{"formula": "monoclinic WAs2O7", "sg": "C2", "xc": "r2SCAN+U", "elastic shear modulus [GPa]": 18, "tensile modulus [GPa]": 44}
{"formula": "cubic Sc2CoGa", "sg": "Fm-3m", "xc": "r2SCAN meta-GGA", "maximum on-site magnetic moment [Bohr magnetons]": 1.67, "magnetization [T]": 0.00, "absolute spin polarisation at the Fermi level [%]": 0.00, "FM stabilisation energy against the most favourable competing order [meV per magnetic atom]": -14}
{"formula": "orthorhombic In(SeH)Se", "sg": "Pna21", "xc": "r2SCANh", "calculated direct band gap [eV]": 2.31, "calculated band-gap energy (incl. SOC) [eV]": 2.27, "density [g/cm^3]": 4.51, "energy relative to the most stable decomposition products [meV/atom]": 26}
{"formula": "Y4Sb3O", "sg": "C2/m", "case": "(31-1) surface", "xc": "r2SCAN meta-GGA", "E_surf [J/m²]": 0.34}
{"formula": "Pb26CrSe27", "sg": "I4/mmm", "xc": "r2SCAN meta-GGA", "elastic shear modulus [GPa]": 28, "tensile modulus [GPa]": 71}
{"formula": "monoclinic BaNi3As2", "sg": "C2/m", "xc": "r2SCAN meta-GGA", "bulk modulus B0 [GPa]": 74}
{"formula": "monoclinic CsScTe2", "sg": "C2/c", "xc": "r2SCAN meta-GGA", "formation enthalpy [eV/atom]": -1.40}
{"formula": "cubic Li3GdN2", "sg": "Ia-3", "xc": "HSE06 hybrid DFT", "calculated direct band gap [eV]": 3.27, "calculated band-gap energy (incl. SOC) [eV]": 3.01}